Computed values

Compound & Symmetry & Case & Functional & Remark & Result \\
\hline
PoGa2Se4 & I4/m, No. 87 & - & r2SCAN & - & unit cell dimension a 7.749 angstrom; lattice parameter c 6.429 angstrom; mass density 5.714 g/cm³; nearest-neighbor distance averaged over all atoms 2.500 angstrom; shortest interatomic distance 2.434 angstrom \\
TaWN & P31m & C substituting for N (site 2 of 2), 1 in 9 & MACE-MPA-0 (machine-learned potential) & - & substitution energy E_sub 0.52 eV \\
Ta2NbN3 & P63/mmc & neutral O interstitial, 48-atom cell, from the pure elements & SOGGA & doubtful: it includes the strain energy of another functional's geometry & defect formation enthalpy ΔH_f 1.92 eV \\
zirconium triselenide & P21/m, No. 11 & Se-site Ti (site 3 of 3), site fraction 1/24 & r2SCAN+D3(BJ) & doubtful: it includes the strain energy of another functional's geometry & substitution energy E_sub 2.56 eV \\